Computed values

According to r²SCAN, Ba2LaTaS6 (space group R-3) has a ΔHf of -2.02 eV/atom.